r²SCAN predicts that Cu2Pd8Sc (C2/m, No. 12) has an E_f of -0.4 eV/atom. r²SCAN+rVV10 predicts that C10H10Cl2N2S2Zn (C2/c, No. 15) has an E_f of -0.2 eV/atom. r²SCAN predicts that RuYZn2 (P21/m, No. 11) has an E_f of -0.3 eV/atom. r²SCAN predicts that AlLa2Zn7 (P-4m2, No. 115) has an E_f of -0.4 eV/atom. r²SCAN+U predicts that F4MoTl (C2/c, No. 15) has an E_f of -2.5 eV/atom. r²SCAN gives As2LaPd5 (Immm, No. 71) an E_f of -0.7 eV/atom. Experimentally, In2Te (phase not stated) has a formation enthalpy of -19 kcal/mol (298 K). r²SCAN+rVV10 gives In2Te (Cmcm, No. 63) an E_f of -0.3 eV/atom. r²SCAN predicts that FeHfIrSn (F-43m, No. 216) has an E_f of -0.5 eV/atom.